AlN:Y (25 cat%), layered hexagonal structure with the layers fixed flat, cell and ions relaxed to zero stress, single Al36Y12N48 SQS cell
functional: r2SCAN+rVV10
remark: not checked against measurements
energy relative to the wurtzite phase: 234.2 meV per formula unit

zinc-blende phase of GaN in which zinc substitutes for 8.33% of the cations and oxygen for 8.33% of the anions, cell and ions relaxed to zero stress, single Ga44Zn4N44O4 SQS cell
functional: HSE06 on r2SCAN+rVV10 geometries
remark: not checked against measurements
energy relative to the wurtzite phase: 13.1 meV per formula unit

GaN, layered hexagonal, buckling suppressed by constraint, cation-site dopants Mg (12.5%) and Si (12.5%), cell and ions relaxed to zero stress, single Ga36Mg6Si6N48 SQS cell
functional: HSE06 on r2SCAN+rVV10 geometries
remark: not checked against measurements
energy relative to the wurtzite phase: 428.0 meV per formula unit

layered hexagonal (held flat) GaN with Sc on 8.33% of the cation sites, stress-free, one quasi-random Ga44Sc4N48 cell
functional: DFT-PBEsol
remark: not checked against measurements
energy relative to the wurtzite phase: 389.2 meV per formula unit

cubic rocksalt (B1) Al0.75Sc0.25N doped with germanium on 12.5% of the cation sites, charge-balanced by vacancies on 4.17% of the cation sites, cell and ions relaxed to zero stress, single Al28Sc12Ge6N48 SQS cell
functional: DFT-PBEsol
remark: the same calculation in r2SCAN+rVV10 missed its lab check
energy relative to the wurtzite phase: 104.6 meV per formula unit

GaN, layered hexagonal, buckling suppressed by constraint, cation-site dopants Mg (12.5%) and Hf (12.5%), cell and ions relaxed to zero stress, single Ga36Mg6Hf6N48 SQS cell
functional: HSE06 on r2SCAN+rVV10 geometries
remark: not checked against measurements
energy relative to the wurtzite phase: 280.5 meV per formula unit

Ti-doped layered hexagonal Al0.75Sc0.25N with charge-compensating cation vacancies (Ti on 18.8%, vacancies on 6.25% of cation sites), layers held flat, cell and ions relaxed to zero stress, single Al24Sc12Ti9N48 SQS cell
functional: r2SCAN+rVV10
remark: not checked against measurements
energy relative to the wurtzite phase: 18.7 meV per formula unit

ZB AlN containing 4.17% lanthanum (cation basis), cell and ions relaxed to zero stress, single Al46La2N48 SQS cell
functional: HSE06 on r2SCAN+rVV10 geometries
remark: not checked against measurements
energy relative to the wurtzite phase: 57.8 meV per formula unit

Al0.67Sc0.33N:B (12.5 cat%), layered hexagonal structure with the layers fixed flat, cell and ions relaxed to zero stress, single Al26Sc16B6N48 SQS cell
functional: DFT-PBEsol
remark: not checked against measurements
energy relative to the wurtzite phase: 183.0 meV per formula unit

Sn-doped layered hexagonal Zn0.67Mg0.33O with charge-compensating cation vacancies (Sn on 2.08%, vacancies on 2.08% of cation sites), layers held flat, cell and ions relaxed to zero stress, single Zn30Mg16SnO48 SQS cell
functional: HSE06 on r2SCAN+rVV10 geometries
remark: not checked against measurements
energy relative to the wurtzite phase: 33.7 meV per formula unit

ZB ZnO containing 25% strontium (cation basis), cell and ions relaxed to zero stress, single Zn36Sr12O48 SQS cell
functional: HSE06 on r2SCAN+rVV10 geometries
remark: not checked against measurements
energy relative to the wurtzite phase: 52.3 meV per formula unit

layered hexagonal (held flat) ZnO with Ca on 33.3% of the cation sites, stress-free, one quasi-random Zn32Ca16O48 cell
functional: HSE06 on r2SCAN+rVV10 geometries
remark: not checked against measurements
energy relative to the wurtzite phase: 69.9 meV per formula unit

rock salt Al0.83Sc0.17N with In on 8.33% of the cation sites, stress-free, one quasi-random Al36Sc8In4N48 cell
functional: DFT-r2SCAN
remark: the same calculation in r2SCAN+rVV10 missed its lab check
energy relative to the wurtzite phase: 317.6 meV per formula unit

rs-GaN with 25 cation% Zn and 25 cation% Si, cell and ions relaxed to zero stress, single Ga24Zn12Si12N48 SQS cell
functional: r2SCAN+rVV10
remark: this method missed its lab check
energy relative to the wurtzite phase: 802.3 meV per formula unit

AlN:B (layered hexagonal, planarity enforced, 16.7% of all cation sites, alternate (0001) planes doped), Al40B8N48 periodic cell, no epitaxial constraint, relaxed lattice
functional: DFT (LDA)
remark: not checked against measurements
energy relative to the wurtzite phase: 284.6 meV per formula unit

co-substituted layered hexagonal Al0.67Sc0.33N (no buckling allowed) with Ti at a cation fraction of 2.08% and C at an anion fraction of 2.08%, cell and ions relaxed to zero stress, single Al31Sc16TiCN47 SQS cell
functional: DFT-PBEsol
remark: not checked against measurements
energy relative to the wurtzite phase: 36.3 meV per formula unit

zinc blende Al0.75Sc0.25N with Y on 2.08% of the cation sites, stress-free, one quasi-random Al35Sc12YN48 cell
functional: DFT-r2SCAN
remark: not checked against measurements
energy relative to the wurtzite phase: 107.0 meV per formula unit

cubic rocksalt (B1) AlN with 41.7% erbium substitution on the cation sublattice, cell and ions relaxed to zero stress, single Al28Er20N48 SQS cell
functional: DFT-PBEsol
remark: the same calculation in r2SCAN+rVV10 missed its lab check
energy relative to the wurtzite phase: 166.4 meV per formula unit

GaN:Lu (41.7 cat%), layered hexagonal structure with the layers fixed flat, cell and ions relaxed to zero stress, single Ga28Lu20N48 SQS cell
functional: r2SCAN+rVV10
remark: not checked against measurements
energy relative to the wurtzite phase: 176.7 meV per formula unit

ZB AlN containing 50% scandium (cation basis), cell and ions relaxed to zero stress, single Al24Sc24N48 SQS cell
functional: HSE06 on r2SCAN+rVV10 geometries
remark: not checked against measurements
energy relative to the wurtzite phase: 168.6 meV per formula unit

AlN:Gd (4.17 cat%), layered hexagonal structure with the layers fixed flat, cell and ions relaxed to zero stress, single Al46Gd2N48 SQS cell
functional: r2SCAN+rVV10
remark: not checked against measurements
energy relative to the wurtzite phase: 233.7 meV per formula unit

ZB Al0.67Sc0.33N containing 25% gallium (cation basis), cell and ions relaxed to zero stress, single Al20Sc16Ga12N48 SQS cell
functional: HSE06 on r2SCAN+rVV10 geometries
remark: not checked against measurements
energy relative to the wurtzite phase: 89.6 meV per formula unit

AlN:Sc (layered hexagonal, planarity enforced, 25% of cation sites, adjacent (0001) planes filled sequentially), Al36Sc12N48 periodic cell, no epitaxial constraint, relaxed lattice
functional: HSE06 on r2SCAN+rVV10 geometries
remark: not checked against measurements
energy relative to the wurtzite phase: 124.3 meV per formula unit

Al0.67Sc0.33N, layered hexagonal, buckling suppressed by constraint, cation-site dopants Mg (2.08%) and Ti (2.08%), cell and ions relaxed to zero stress, single Al30Sc16TiMgN48 SQS cell
functional: r2SCAN+rVV10
remark: not checked against measurements
energy relative to the wurtzite phase: 58.5 meV per formula unit